When ZnCd3O8 (R-3) is calculated with PBEsol+U (remark: doubtful: it includes the strain energy of another functional's geometry), the mixing enthalpy with respect to Pa-3 ZnO2 and Pa-3 CdO2 is 20.01 meV/atom.